Computed values

Q: What does HSE06 on r²SCAN geometries give for an O atom (bonded to 1 In, 1 Ga and 1 Zn; 3.90 Å from the defect) at interstitial H (charge -1; as H on metal; nearest metals In at 1.8 Å, Zn at 1.9 Å, Zn at 2.1 Å, Zn at 2.3 Å and In at 3.2 Å) in a-InGaZnO<sub>4</sub> (cooling rate 3 K/ps) (remark: such values missed their lab check; a learned potential made the glass; usually not the lowest form at this charge; includes a lasting rearrangement of the glass)?
A: The quadrupole coupling C_Q of ¹⁷O is 5.27 MHz.